Calculations on a silicon–silicon defect pair (SiB–SiB) in hexagonal boron nitride (0 charge state, lattice parameters fixed at experimental values) with DFT-r2SCAN (remark: such values missed their lab check, which had only other elements) yield a B 1s initial-state CLS (binding-energy scale, perfect-crystal reference) of one atom at a distance of 2.2 Å from the defect centre of 0.23 eV, a B 1s initial-state CLS (binding-energy scale, perfect-crystal reference) of one atom at a distance of 2.9 Å from the defect centre of -0.97 eV, a B 1s initial-state CLS (binding-energy scale, perfect-crystal reference) of one atom at a distance of 3.1 Å from the defect centre of 1.11 eV, a B 1s core-electron binding energy shift ΔCEBE referenced to defect-free bulk (initial-state model, mean of 2 atoms at a distance of 3.3 Å from the defect centre) of 0.41 eV, a B 1s initial-state CLS (binding-energy scale, perfect-crystal reference) of one atom at a distance of 3.4 Å from the defect centre of -0.05 eV and an initial-state B 1s core-level binding-energy shift relative to the perfect crystal (single atom 3.7 Å from the defect center, lower value of the 2 inequivalent sites at that distance) of 0.39 eV.